Simulation summary

Calculations on ordered BeZn0.25Cd0.75S0.5Te1.5 in Fmm2 with PBE0 (remark: doubtful: it includes the strain energy of another functional's geometry) yield a ΔE_mix vs. Pmm2 Be2Cd2STe3 and Pmm2 Be2Zn2STe3 of 2.042 meV atom⁻¹.
Calculations on LaScO3 in R-3 with MACE-MPA-0 (machine-learned potential) yield a B_0 of 126 GPa.
Calculations on ScAgTe2 (001) in P-42_1m (18.2 Å thick film) with DFT-HSE06 yield a CBM depth below vacuum of 4.03 eV.
With DFT (LDA), we obtain for vanadium on the Mo site in sodium hexachloromolybdate(III) (Na3MoCl6) in P-31c (site fraction 1/4) (remark: doubtful: it includes the strain energy of another functional's geometry) an energy of substitution of -1.71 eV.
Calculations on Na substituting for Cu (site 2 of 2) in Cu3SbSe4 in I-42m (1 in 12) with DFT-r2SCAN yield a unit cell dimension a of 5.692 angstrom, a lattice constant c of 11.47 angstrom, an average distance from the impurity site to the 4 nearest atoms of 2.705 angstrom and a change in cell volume per atom of 2.560 %.
Calculations on Ag3GaAl2 (010) in Pmmn (13.1 Å thick film) with PET-OMAD-S (machine-learned potential) yield a surface formation energy of 1.10 J/m².
Calculations on BaAuSn (11-20) in P6_3/mmc (9.4 Å thick film) with DFT-HSE06 yield an electronic density of states near the Fermi level (within about 0.2 eV) of 0.899 states/eV per atom.
Calculations on TiTa2Nb2 in C2/m with DFT (LDA) (remark: doubtful: it includes the strain energy of another functional's geometry) yield an E_form of 0.04 eV atom⁻¹.
With DFT-PBEsol, we obtain for Rb2SrZn2SeS3 in Cm an average electron effective mass of 0.26 m0.
With DFT (LDA), we obtain for YRhNiB2C (100) in I-4m2 (7.2 Å thick film) (remark: doubtful: it includes the strain energy of another functional's geometry) a surface formation energy of 2.56 J/m².
Calculations on Sc4PdZnGa2 (11-20) in R-3m (11.7 Å thick film) with DFT-PBEsol yield a surface formation energy of 1.39 J/m².
With DFT-r2SCAN, we obtain for Zr6VGa2 (10-10) in P-62m (6.5 Å thick film) an electronic density of states near the Fermi level (within about 0.2 eV) of 1.146 states/eV per atom.
With DFT-HSE06, we obtain for Cl substituting for Se (site 1 of 3) in Cd2Hg2SSe3 in Pm (1 in 12) a computed maximum gap around the Fermi energy of 0.704 eV and a computed HOMO-LUMO gap of 0.000 eV.
With rev-vdW-DF2, we obtain for Bi2OS2 in P4/nmm an atomic volume of 22.0 A^3/atom.
With DFT-PBEsol, we obtain for the (110) surface of LiGaSi in F-43m (10.3 Å film) a computed E_g of 0.00 eV.
Calculations on ordered Cd0.75Hg0.25Te in P3m1 with DSH yield a computed maximum gap around the Fermi energy of 1.187 eV and a computed HOMO-LUMO gap of 1.187 eV. In experiments on Cd0.75Hg0.25Te (alloy, F-43m), the optical gap is 1.03 eV (film, electrodeposited, annealed at 300 C, optical absorption).
With vdW-DF3-opt2, we obtain for SrCa2Au in P4mm (remark: doubtful: it includes the strain energy of another functional's geometry) an E_form of -0.41 eV atom⁻¹.
Calculations on Sc4SbTe4 in C2/m with DFT (LDA) yield an electronic density of states near the Fermi level (within about 0.4 eV) of 0.371 states/eV per atom.
Calculations on RuInO4 (001) in P2/c (7.8 Å thick film) with DFT-r2SCAN (remark: not the ground state) yield a magnetic moment per atom of 0.28 Bohr magnetons per atom.
With MACE-MPA-0 (machine-learned potential), we obtain for Co substituting for Mo in Mo2GaC MAX phase in P63/mmc (1 in 16) an energy of substitution of 0.60 eV.
With DFT-HSE06, we obtain for Ag3AuSn2Ti2Te8 in C2 (remark: doubtful: it includes the strain energy of another functional's geometry) a ΔE_mix vs. Fmm2 Ag2SnTiTe4 and Fmm2 Au2SnTiTe4 of 0.384 meV atom⁻¹.
With DFT-HSE06, we obtain for a neutral I vacancy (site 2 of 2) in CuFeI4 in C2 (36-atom cell) (remark: doubtful) a computed maximum gap around the Fermi energy of 1.388 eV.
With DFT-r2SCAN, we obtain for a neutral Ti antisite on the vanadium site in TiV4Mo3 in P4/mmm (32 atoms per supercell) a maximum atomic displacement in the host lattice of 0.061 angstrom.
With r2SCAN+D3(BJ)-ATM, we obtain for Al on the In site (next to 4 As) in In2Ga5P2As5 in P1 (site fraction 1/4) a computed maximum gap around the Fermi energy of 1.203 eV and a computed HOMO-LUMO gap of 1.203 eV.
With DFT-PBEsol, we obtain for Ti on the Sr site in tetragonal perovskite strontium hafnate (site fraction 1/8) a computed maximum gap around the Fermi energy of 3.222 eV and a computed HOMO-LUMO gap of 0.229 eV. Measurements on undoped SrHfO3 (cubic perovskite, Pm-3m) find a band gap of 6.1 eV.
Calculations on TaPtSi in Pnma with DFT-HSE06 yield an atomic volume of 15.0 A^3/atom.
With PBEsol+DMFT, we obtain for LaPdGa2Ge in C2 a long-time d-shell moment in the paramagnet (maximum over sites) of 0.012 Bohr magnetons, a max. d-shell μ_inst of 0.736 Bohr magnetons and a mass enhancement factor of 1.006.
With DFT-PBEsol, we obtain for Ca3Mg2In2 in Immm (remark: without LO-TO splitting) a highest-frequency Γ mode without LO–TO splitting of 272 cm-1.
Calculations on Y3Mn3S8 in R-3m with DFT-r2SCAN (remark: not the ground state) yield an electronic density of states near the Fermi level (within about 0.4 eV) of 0.163 states/eV per atom, a spin polarization P close to the Fermi level of 99.99 % and a highest spin magnetic moment among all atomic sites of 4.317 Bohr magnetons.
With TM, we obtain for Ag2Zn3Ga2 (100) in C2/m (17.3 Å thick film) (remark: doubtful: it includes the strain energy of another functional's geometry) a surface formation energy of 1.25 J/m².
Calculations on a sheet of Ga2Te5 with DFT-HSE06 yield a CBM depth below vacuum of 3.85 eV.
With HSE06+SOC, we obtain for a neutral Sc vacancy (site 2 of 2) in ScAl2N3 in P3m1 (48-atom cell) a computed maximum gap around the Fermi energy of 1.327 eV, a computed HOMO-LUMO gap of 0.874 eV, a highest spin magnetic moment among all atomic sites of 0.534 Bohr magnetons and a magnitude of the largest atomic orbital magnetic moment of 0.000 Bohr magnetons.